DFT results

| formula | case | method | remark | incident He ion energy E_i at which T_max reaches the recoil threshold [eV] | incident Ne ion energy E_i at which T_max reaches the recoil threshold [eV] | incident Ar ion energy E_i at which T_max reaches the recoil threshold [eV] | incident Kr ion energy E_i at which T_max reaches the recoil threshold [eV] | incident Xe ion energy E_i at which T_max reaches the recoil threshold [eV] | knock-on threshold (incident electron energy) [keV] |
|---|---|---|---|---|---|---|---|---|---|
| TiN(100) in which 11.2 N per nm² have been replaced by O, from an initially bare slab | recoil ejection of Ti from the surface, momentum imparted along the outward normal to Ti lying 0.88 Å below the uppermost atom and held to the surface by 5 Ti-O bonds, 0.71 nm² surface cell at 0 K | r²SCAN molecular dynamics | not checked against measurements; the free atom's calculated spin isn't the real one's; from the kinematics of one elastic head-on hit from behind, so not a sputtering threshold | 20.4 | 6.95 | 5.85 | 6.27 | 7.41 | 114 |
| initially bare cubic TaN(100), then modified (N replaced by 3 Cl: 2.6 per nm²) | recoil ejection of Cl from the surface, kick along the outward normal to the Cl atom, which has 1 Cl-Ta bond to the surface and is outermost, 0.77 nm² cell at 0 K | r²SCAN molecular dynamics | not checked against measurements; r2SCAN probably overstates the slab's magnetism; from the kinematics of one elastic head-on hit from behind, so not a sputtering threshold | 11.9 | 4.71 | 4.37 | 5.21 | 6.50 | 66.1 |
| W(110), with half a layer of O in threefold hollows (2×1) | recoil ejection of W from the surface, kick along the outward normal to the W atom, which has 10 W-W and 1 W-O bonds to the surface and lies 1.20 Å below the highest atom, 1.13 nm² cell at 0 K | r²SCAN molecular dynamics | this method missed its lab check on differences between elements' cohesive energies; the free atom's calculated spin isn't the real one's; it probably has to squeeze past another atom; from the kinematics of one elastic head-on hit from behind, so not a sputtering threshold | 131 | 30.7 | 18.6 | 12.7 | 11.2 | 583 |
| molybdenum (100) (clean starting surface, added fluorine coverage 2.5 nm⁻²) | recoil ejection of Mo from the surface, kick along the outward normal to Mo, 9 Mo-Mo and 1 Mo-F bonds to the surface, 1.70 Å below the highest atom, 0.79 nm² cell at 0 K | r²SCAN molecular dynamics | this method missed its lab check on differences between elements' cohesive energies; it probably has to squeeze past another atom; from the kinematics of one elastic head-on hit from behind, so not a sputtering threshold | 46.2 | 12.4 | 8.55 | 7.13 | 7.28 | 250 |